DFT results

The etch step (*O)2SiF2 + HF(g) + NH3(g) → (*O)SiF3 + *OH + NH3(g) (HF breaking the Si-O back bond, with NH3 as the proton's relay) on α-quartz SiO2(0001) slab terminated with 9.7 fluorine atoms per nm² (1.44 nm² cell) was studied in r2SCAN+rVV10 (remark: one edge is a state of the slab's back), where its energy of the highest occupied state of the initial slab, referenced to vacuum equals -9.37 eV, its slab LUMO energy vs. vacuum before the reaction step equals -2.79 eV, its E_HOMO − E_vac of the slab (after the step, any gaseous product desorbed) equals -9.41 eV and its E_LUMO − E_vac of the slab (after the step, any gaseous product desorbed) equals -2.85 eV.

Within r2SCAN+rVV10, the etch step (*O)(*Si)(*SiH)SiF + HF(g) → (*Si)(*SiH)SiF2···*OH (HF adding across the Si-O back bond; O inserted in one of its back bonds) on H-Si(100) surface (2×1, 1 H on each dimer atom) (1.18 nm² cell) (remark: its k-points omit Γ, so the gap may be too wide) is found to have an energy of the highest occupied state of the initial slab, referenced to vacuum of -5.55 eV and a slab LUMO energy vs. vacuum before the reaction step of -3.70 eV.